Computed values

At the r²SCAN+rVV10 level, the etch step (*Ge)GeH2Cl + HF(g) + H2O(g) → *GeH + GeH2ClF(g) + H2O(g) (HF breaking the last Ge-Ge back bond, with H2O as the proton's relay) on H-terminated Ge(111) (one H per surface Ge atom) (1.25 nm² surface cell) shows a length of the new Ge-H bond in the product of 1.54 Å.